Computed values

At the r2SCAN meta-GGA level, Zr8C4O3 (R-3m) (rich: O) shows a surface energy of the lowest termination of the easiest face at the O-rich limit of 1.37 J/m² and a work function of the lowest termination of the easiest face at the O-rich limit of 4.29 eV.